{"formula": "hydrogen interstitial near the heterointerface of an amorphous SiO2 film on amorphous InGaZnO4", "case": "1.5 Å inside a-SiO2 from interface 1, coordinated by 1 O (q = +1) or by 1 In and 1 Zn (q = -1)", "xc": "TASK", "remark": "one site in one model; one charge is only metastable; not converged with the cell's size; its depth differs with its charge; the same calculation in HSE06 missed its lab check", "(+1/-1) charge transition level above the a-InGaZnO4 VBM [eV]": 3.38}
{"formula": "complex of a Ga vacancy and 3 added H near the a-Al2O3/a-InGaZnO4 interface", "case": "at a depth of 0.4 Å in amorphous InGaZnO4 from interface 1", "xc": "r2SCAN", "remark": "one site in one model; one charge is only metastable; the same calculation in HSE06 missed its lab check", "(+1/0) charge transition level above the a-InGaZnO4 VBM [eV]": -0.13}